We ran HSE06 on zirconium replacing silicon neighboring the silicon vacancy in quartz (SiO₂) (P3₂21, No. 154) (charge -1, spin 1/2, about C1 symmetry, nucleus: O with 2 Si at 1.61 to 1.62 Å, 2.72 Å from the atom with the most spin) and found that its PAW-sphere p spin population of the atom is 0.007 electrons.